First-principles data

At the r²SCAN molecular dynamics level, the recoil ejection of NH2 from the surface of Si(100)-(2×1), with one NH2 and one H on each dimer, and every NH2 on the same side of the row (surface-normal impulse toward the vacuum on all of NH2, linked to the slab by 1 N–Si bond, its N located 0.61 Å below the uppermost atom, 1.18 nm² cell at 0 K) (remark: not checked against measurements) shows an estimated residual outward kinetic energy of NH2 after escape, for a recoil energy of 4.814 eV of 0.19 eV and an estimated residual outward kinetic energy of NH2 after escape, for a recoil energy of 5.701 eV of 1.24 eV.